Task: estimate the r2SCAN+rVV10 result for Pca2₁ Hf$_{0.5}$Zr$_{0.5}$O$_2$ with 6.25% Ga on cation sites, compensated by vacancies on 1.56% of O sites ((001) film at -2% biaxial strain, one quasi-random Hf15Zr15Ga2O63 cell, uniform polarization reversal through the tetragonal structure) (remark: this method missed its lab check; real films switch at far lower fields).
Answer: E$_c$ (intrinsic, max. path slope, forward) 9.4 MV/cm and homogeneous-switching coercive field from the path's steepest slope, backward 6.0 MV/cm

Q: What does LDA on r2SCAN+rVV10 geometries give for an M-phase (P21/c) Hf$_{0.5}$Zr$_{0.5}$O$_2$ (111) film with 5 layers of metal ions and vacuum on both sides (Hf and Zr in alternate planes, with 5 H2O taken up on each face per 49 Å² cell) (remark: not checked against measurements)?
A: The excess energy over the bulk monoclinic (P21/c) polymorph and free H$_2$O molecules at 0 K is -291.1 meV per cation.